Relaxed structures from a DFT study of Ge on As's site at the B core of the 30° Shockley partial in BAs (F-43m)

They can include metastable forms and reference structures, such as a clean host or a free molecule. Learned potentials proposed many of the starting structures, and made any amorphous part.

The defect in the perfect supercell (As287B288Ge), relaxed in r2SCAN:
576
Lattice="17.5808 -16.5754 0 17.5808 16.5754 0 0 0 13.5337" pbc="T T T"
As 17.58 -14.503 -0.001
B 19.533 -13.813 0
As 13.674 -11.742 -0.001
As 19.534 -11.74 0
B 15.627 -11.051 0
B 21.487 -11.05 0
As 9.767 -8.979 -0.001
As 15.627 -8.978 -0.001
As 21.488 -8.977 0
B 11.72 -8.289 0
B 17.58 -8.288 0
B 23.44 -8.287 0
As 11.72 -6.215 -0.001
As 17.581 -6.215 0
As 23.445 -6.213 -0.001
B 7.813 -5.526 0
B 13.673 -5.526 0
B 19.534 -5.526 0
As 7.814 -3.452 -0.001
As 13.674 -3.452 0
As 19.535 -3.453 -0.001
As 25.403 -3.447 0.004
B 3.906 -2.763 0
B 9.766 -2.763 0
B 15.627 -2.763 0
B 21.488 -2.765 0
B 27.346 -2.767 0.003
As 3.906 -0.69 -0.001
As 9.767 -0.689 0
As 15.628 -0.69 0
As 21.489 -0.692 -0.001
As 27.347 -0.702 0.001
B -0.002 -0.001 0
B 5.859 0 0
B 11.72 0 0
B 17.581 0 0
B 23.443 -0.003 -0.001
As 5.86 2.073 0
As 11.721 2.074 0
As 17.581 2.073 0
As 23.443 2.07 -0.001
B 7.813 2.763 0
B 13.674 2.763 0
B 19.535 2.762 0
B 25.396 2.76 -0.001
B 31.254 2.761 -0.001
As 7.813 4.836 0
As 13.674 4.837 0
As 19.535 4.835 -0.001
B 9.766 5.526 0.001
B 15.627 5.526 0.001
B 21.488 5.524 0
B 27.348 5.523 -0.001
As 9.768 7.601 -0.001
As 15.627 7.599 0
As 21.488 7.597 -0.001
B 11.724 8.287 0.007
B 17.58 8.288 0
B 23.441 8.287 0
As 17.579 10.361 -0.001
As 23.441 10.36 -0.001
B 19.533 11.05 0
B 13.669 11.053 0
As 19.534 13.123 -0.001
B 15.629 13.809 0.006
B 16.603 -13.814 1.691
As 16.604 -11.741 1.691
As 22.464 -11.74 1.691
B 12.697 -11.051 1.691
B 18.556 -11.051 1.692
As 12.697 -8.978 1.691
As 18.557 -8.978 1.691
As 24.418 -8.976 1.691
B 8.79 -8.289 1.691
B 14.65 -8.288 1.692
B 20.51 -8.288 1.692
As 8.79 -6.215 1.691
As 14.65 -6.215 1.691
As 20.511 -6.215 1.691
As 26.373 -6.212 1.689
B 10.743 -5.526 1.691
B 16.603 -5.526 1.692
B 22.464 -5.526 1.691
B 28.326 -5.523 1.689
As 4.883 -3.453 1.691
As 10.744 -3.452 1.691
As 16.604 -3.453 1.691
As 22.462 -3.453 1.694
As 28.316 -3.447 1.685
B 6.837 -2.763 1.692
B 12.696 -2.763 1.692
B 18.557 -2.763 1.692
B 24.411 -2.768 1.691
B 30.275 -2.767 1.687
As 0.976 -0.691 1.691
As 6.837 -0.69 1.691
As 12.697 -0.689 1.691
As 18.558 -0.691 1.691
As 24.42 -0.693 1.69
As 30.277 -0.694 1.687
B 2.929 0 1.692
B 8.79 0 1.692
B 14.65 0 1.692
B 20.511 -0.001 1.691
B 26.373 0.002 1.689
B 32.23 -0.002 1.69
As 2.93 2.072 1.691
As 8.79 2.073 1.692
As 14.651 2.073 1.692
As 20.512 2.071 1.691
As 26.371 2.072 1.691
As 32.231 2.071 1.69
B 4.883 2.763 1.692
B 10.743 2.763 1.692
B 16.604 2.763 1.692
B 22.465 2.761 1.691
B 28.325 2.76 1.69
As 10.744 4.837 1.692
As 16.604 4.836 1.691
As 22.465 4.834 1.691
As 28.325 4.833 1.69
B 6.836 5.526 1.692
B 12.698 5.524 1.695
B 18.558 5.525 1.692
B 24.418 5.524 1.691
As 12.698 7.596 1.693
As 18.557 7.598 1.691
As 24.418 7.597 1.69
B 8.79 8.289 1.692
B 14.65 8.289 1.693
B 20.511 8.287 1.692
As 14.648 10.363 1.689
As 20.511 10.36 1.691
B 16.603 11.05 1.693
B 22.464 11.05 1.691
As 16.607 13.123 1.692
B 18.559 13.812 1.694
As 17.58 -14.504 3.382
B 19.533 -13.813 3.383
As 13.674 -11.741 3.382
As 19.534 -11.741 3.383
B 15.626 -11.051 3.383
B 21.487 -11.05 3.384
As 9.767 -8.978 3.382
As 15.627 -8.978 3.383
As 21.488 -8.978 3.383
B 11.72 -8.288 3.383
B 17.58 -8.288 3.384
B 23.441 -8.288 3.384
As 11.72 -6.215 3.383
As 17.581 -6.215 3.383
As 23.442 -6.214 3.383
B 7.813 -5.526 3.383
B 13.673 -5.525 3.383
B 19.533 -5.526 3.384
B 25.395 -5.526 3.383
As 7.814 -3.453 3.383
As 13.674 -3.452 3.383
As 19.532 -3.453 3.384
As 25.396 -3.452 3.381
As 31.252 -3.452 3.379
B 3.908 -2.763 3.384
B 9.767 -2.763 3.383
B 15.626 -2.763 3.383
B 21.484 -2.764 3.385
B 27.353 -2.768 3.385
As 3.907 -0.69 3.383
As 9.767 -0.69 3.383
As 15.628 -0.69 3.383
As 21.488 -0.691 3.383
As 27.348 -0.693 3.38
As 33.207 -0.691 3.382
B -0.001 -0.001 3.383
B 5.86 0 3.383
B 11.72 0 3.384
B 17.581 0 3.384
B 23.442 -0.002 3.383
B 29.302 -0.003 3.381
As 5.86 2.073 3.383
As 11.721 2.073 3.383
As 17.581 2.072 3.383
As 23.442 2.071 3.382
As 29.301 2.07 3.382
B 7.813 2.763 3.384
B 13.674 2.762 3.385
B 19.535 2.762 3.383
B 25.395 2.763 3.383
B 31.254 2.761 3.383
As 7.814 4.836 3.383
As 13.675 4.835 3.384
As 19.535 4.835 3.383
As 25.394 4.835 3.383
B 9.767 5.526 3.384
B 15.628 5.526 3.384
B 21.488 5.525 3.383
B 27.348 5.524 3.383
As 9.768 7.6 3.383
As 15.627 7.599 3.383
As 21.488 7.597 3.382
B 11.721 8.288 3.384
B 17.581 8.288 3.384
B 23.441 8.287 3.383
As 11.719 10.363 3.38
As 17.58 10.361 3.383
As 23.441 10.36 3.382
B 19.534 11.05 3.384
B 13.673 11.05 3.383
As 19.536 13.123 3.383
B 15.627 13.811 3.383
B 16.603 -13.814 5.075
As 16.604 -11.741 5.074
As 22.464 -11.74 5.075
B 12.697 -11.051 5.075
B 18.556 -11.05 5.075
As 12.697 -8.978 5.074
As 18.557 -8.978 5.075
As 24.418 -8.976 5.075
B 8.79 -8.288 5.075
B 14.65 -8.288 5.075
B 20.51 -8.288 5.075
As 8.79 -6.215 5.074
As 14.65 -6.215 5.075
As 20.511 -6.215 5.075
As 26.372 -6.213 5.075
B 10.743 -5.525 5.075
B 16.603 -5.525 5.075
B 22.464 -5.526 5.076
B 28.326 -5.525 5.076
As 4.885 -3.453 5.074
As 10.744 -3.452 5.075
As 16.603 -3.453 5.075
As 22.464 -3.453 5.075
As 28.323 -3.451 5.074
B 6.837 -2.763 5.075
B 12.697 -2.763 5.075
B 18.554 -2.763 5.075
B 24.418 -2.766 5.076
B 30.278 -2.765 5.075
As 0.976 -0.69 5.074
As 6.837 -0.69 5.075
As 12.697 -0.69 5.075
As 18.558 -0.69 5.075
As 24.419 -0.692 5.074
As 30.277 -0.692 5.074
B 2.929 0 5.075
B 8.79 0 5.075
B 14.651 0 5.076
B 20.511 -0.001 5.075
B 26.373 -0.002 5.074
B 32.231 -0.002 5.075
As 2.93 2.072 5.074
As 8.791 2.074 5.075
As 14.652 2.072 5.075
As 20.512 2.072 5.074
As 26.371 2.071 5.073
As 32.231 2.071 5.074
B 4.883 2.763 5.075
B 10.744 2.763 5.076
B 16.604 2.763 5.076
B 22.465 2.762 5.075
B 28.325 2.761 5.074
As 10.744 4.837 5.075
As 16.605 4.835 5.075
As 22.465 4.834 5.074
As 28.325 4.834 5.074
B 6.837 5.526 5.076
B 12.698 5.526 5.076
B 18.558 5.525 5.075
B 24.417 5.526 5.074
As 12.697 7.6 5.075
As 18.558 7.598 5.075
As 24.418 7.598 5.074
B 8.791 8.288 5.076
B 14.65 8.289 5.076
B 20.511 8.287 5.075
As 14.649 10.362 5.075
As 20.511 10.36 5.074
B 22.464 11.05 5.075
B 16.603 11.05 5.075
As 16.603 13.123 5.074
B 18.557 13.812 5.075
As 17.58 -14.503 6.766
B 19.533 -13.813 6.767
As 13.674 -11.741 6.766
As 19.534 -11.74 6.766
B 15.627 -11.051 6.767
B 21.487 -11.05 6.767
As 9.767 -8.978 6.766
As 15.627 -8.978 6.766
As 21.488 -8.977 6.767
B 11.72 -8.288 6.767
B 17.58 -8.288 6.767
B 23.441 -8.287 6.768
As 11.72 -6.215 6.766
As 17.581 -6.215 6.766
As 23.442 -6.214 6.767
B 7.813 -5.526 6.767
B 13.673 -5.525 6.767
B 19.533 -5.526 6.767
B 25.396 -5.525 6.769
As 7.814 -3.453 6.766
As 13.674 -3.452 6.767
As 19.533 -3.453 6.766
As 25.396 -3.452 6.768
As 31.253 -3.451 6.769
B 3.908 -2.763 6.766
B 9.767 -2.763 6.767
B 15.626 -2.763 6.768
B 21.484 -2.764 6.766
B 27.353 -2.768 6.766
As 3.907 -0.69 6.766
As 9.767 -0.689 6.767
As 15.628 -0.69 6.767
As 21.488 -0.691 6.766
As 27.348 -0.692 6.767
As 33.207 -0.691 6.766
B -0.001 -0.001 6.766
B 5.86 0 6.767
B 11.72 0 6.767
B 17.581 0 6.767
B 23.442 -0.002 6.767
B 29.301 -0.003 6.768
As 5.86 2.073 6.766
As 11.721 2.074 6.767
As 17.581 2.072 6.767
As 23.442 2.071 6.765
As 29.301 2.07 6.766
B 7.813 2.763 6.767
B 13.674 2.762 6.767
B 19.535 2.762 6.767
B 25.394 2.764 6.765
B 31.254 2.761 6.767
As 7.814 4.837 6.767
As 13.675 4.835 6.766
As 19.535 4.835 6.766
As 25.394 4.836 6.765
B 9.767 5.526 6.768
B 15.628 5.526 6.767
B 21.488 5.525 6.767
B 27.348 5.524 6.766
As 9.768 7.6 6.768
As 15.627 7.599 6.767
As 21.488 7.597 6.766
B 11.721 8.289 6.768
B 17.581 8.288 6.767
B 23.441 8.287 6.767
As 11.719 10.364 6.77
As 17.58 10.361 6.766
As 23.441 10.36 6.766
B 13.673 11.051 6.768
B 19.534 11.05 6.766
As 19.536 13.123 6.765
B 15.627 13.811 6.767
B 16.603 -13.813 8.458
As 16.604 -11.741 8.458
As 22.464 -11.74 8.458
B 12.697 -11.051 8.458
B 18.557 -11.05 8.459
As 12.697 -8.978 8.458
As 18.557 -8.978 8.458
As 24.419 -8.976 8.459
B 8.79 -8.289 8.458
B 14.65 -8.288 8.459
B 20.51 -8.288 8.459
As 8.79 -6.215 8.458
As 14.651 -6.215 8.458
As 20.512 -6.215 8.458
As 26.373 -6.211 8.461
B 10.743 -5.526 8.459
B 16.604 -5.525 8.459
B 22.464 -5.525 8.46
B 28.326 -5.522 8.464
As 4.884 -3.452 8.458
As 10.744 -3.452 8.458
As 16.604 -3.453 8.459
As 22.462 -3.452 8.456
As 28.316 -3.445 8.464
B 6.837 -2.763 8.458
B 12.697 -2.763 8.459
B 18.557 -2.763 8.459
B 24.412 -2.767 8.461
B 30.275 -2.767 8.463
As 0.977 -0.69 8.458
As 6.837 -0.69 8.458
As 12.697 -0.689 8.459
As 18.558 -0.69 8.458
As 24.42 -0.692 8.457
As 30.277 -0.693 8.46
B 2.93 0 8.458
B 8.79 0 8.459
B 14.651 0 8.459
B 20.512 -0.001 8.459
B 26.373 0.004 8.46
B 32.23 -0.002 8.459
As 2.93 2.073 8.458
As 8.79 2.074 8.458
As 14.651 2.073 8.459
As 20.512 2.071 8.458
As 26.37 2.074 8.455
As 32.231 2.071 8.458
B 4.883 2.763 8.459
B 10.743 2.763 8.459
B 16.604 2.763 8.459
B 22.465 2.761 8.459
B 28.325 2.761 8.459
As 10.744 4.837 8.459
As 16.604 4.836 8.458
As 22.465 4.834 8.458
As 28.325 4.834 8.457
B 6.837 5.526 8.459
B 12.698 5.524 8.458
B 18.558 5.525 8.459
B 24.418 5.524 8.458
As 12.698 7.598 8.458
As 18.557 7.598 8.458
As 24.418 7.597 8.458
B 8.79 8.29 8.46
B 14.65 8.289 8.459
B 20.511 8.288 8.458
As 14.648 10.364 8.461
As 20.511 10.36 8.458
B 22.464 11.05 8.458
B 16.603 11.05 8.458
As 16.608 13.124 8.457
B 18.56 13.812 8.456
As 17.581 -14.503 10.149
B 19.533 -13.813 10.15
As 13.674 -11.741 10.149
As 19.534 -11.74 10.15
As 9.767 -8.979 10.149
As 15.627 -8.978 10.15
As 11.72 -6.215 10.15
As 7.814 -3.452 10.15
As 25.403 -3.446 10.144
B 27.346 -2.765 10.15
As 3.906 -0.69 10.15
As 21.49 -0.691 10.15
As 27.346 -0.701 10.143
B -0.001 -0.001 10.149
As 5.86 2.073 10.15
As 23.443 2.07 10.149
As 29.301 2.067 10.149
As 19.535 4.835 10.15
As 25.395 4.834 10.149
As 21.488 7.597 10.149
B 11.723 8.288 10.147
As 23.441 10.36 10.149
As 19.534 13.123 10.149
B 15.629 13.809 10.144
B 15.627 -11.051 10.15
B 21.487 -11.05 10.15
As 21.488 -8.977 10.15
B 11.72 -8.289 10.15
B 17.58 -8.288 10.15
B 23.44 -8.287 10.151
As 17.581 -6.215 10.15
As 23.445 -6.213 10.151
B 7.813 -5.526 10.15
B 13.673 -5.526 10.15
B 19.534 -5.526 10.151
B 25.397 -5.522 10.155
As 13.674 -3.452 10.15
As 19.535 -3.453 10.15
As 31.256 -3.445 10.159
B 3.906 -2.763 10.15
B 9.767 -2.763 10.15
B 15.627 -2.763 10.151
B 21.488 -2.764 10.151
As 9.767 -0.689 10.15
As 15.628 -0.69 10.15
As 33.208 -0.691 10.15
B 5.859 0 10.15
B 11.72 0 10.151
B 17.581 0 10.151
B 23.443 -0.003 10.151
B 29.299 -0.007 10.154
As 11.721 2.074 10.15
As 17.581 2.073 10.15
B 7.813 2.763 10.15
B 13.674 2.763 10.151
B 19.535 2.762 10.15
B 25.396 2.76 10.15
B 31.253 2.761 10.15
As 7.814 4.837 10.15
As 13.674 4.837 10.15
B 9.767 5.527 10.151
B 15.627 5.526 10.151
B 21.488 5.524 10.15
B 27.348 5.523 10.15
As 9.768 7.602 10.152
As 15.627 7.6 10.15
B 17.58 8.288 10.15
B 23.441 8.287 10.15
As 11.715 10.363 10.16
As 17.58 10.361 10.15
B 13.669 11.054 10.152
B 19.534 11.05 10.15
B 16.604 -13.811 11.842
As 16.605 -11.739 11.841
As 22.463 -11.741 11.842
B 12.696 -11.052 11.842
B 18.557 -11.049 11.842
As 12.697 -8.978 11.841
As 18.558 -8.977 11.842
As 24.417 -8.98 11.842
B 8.79 -8.289 11.842
B 14.65 -8.288 11.842
B 20.511 -8.287 11.842
B 26.364 -8.288 11.843
As 8.79 -6.215 11.841
As 14.651 -6.215 11.842
As 20.513 -6.215 11.842
As 26.383 -6.215 11.842
B 10.743 -5.526 11.842
B 16.604 -5.525 11.842
B 22.465 -5.525 11.842
B 28.323 -5.531 11.845
As 4.883 -3.452 11.841
As 10.744 -3.452 11.841
As 16.604 -3.453 11.842
As 22.47 -3.452 11.842
Ge 28.326 -3.449 11.84
B 6.836 -2.763 11.842
B 12.697 -2.763 11.842
B 18.557 -2.763 11.842
B 24.423 -2.767 11.842
B 30.281 -2.765 11.842
As 0.975 -0.691 11.841
As 6.837 -0.689 11.841
As 12.697 -0.689 11.842
As 18.558 -0.691 11.842
As 24.422 -0.694 11.841
As 30.285 -0.701 11.84
B 2.929 -0.001 11.842
B 8.79 0 11.842
B 14.651 0 11.842
B 20.512 -0.001 11.842
B 26.376 -0.007 11.841
B 32.229 0.004 11.841
As 2.929 2.072 11.841
As 8.79 2.074 11.842
As 14.651 2.073 11.842
As 20.512 2.071 11.841
As 26.373 2.067 11.84
As 32.234 2.074 11.841
B 4.882 2.761 11.842
B 10.743 2.764 11.842
B 16.604 2.763 11.842
B 22.465 2.761 11.842
B 28.325 2.759 11.841
As 10.744 4.838 11.842
As 16.604 4.836 11.842
As 22.465 4.834 11.841
As 28.325 4.832 11.841
B 6.834 5.523 11.842
B 12.697 5.527 11.843
B 18.558 5.525 11.842
B 24.418 5.524 11.841
As 12.696 7.602 11.842
As 18.557 7.598 11.841
As 24.418 7.597 11.841
B 14.65 8.29 11.843
B 20.511 8.287 11.842
As 14.647 10.364 11.842
As 20.51 10.36 11.841
B 22.464 11.05 11.842
B 16.602 11.05 11.842
As 16.602 13.124 11.841
B 18.556 13.812 11.842
B 25.396 -5.523 13.531
As 31.256 -3.446 13.523
As 33.207 -0.692 13.532
B 29.299 -0.007 13.529
As 29.301 2.066 13.531
As 25.395 4.833 13.532
As 11.715 10.36 13.524
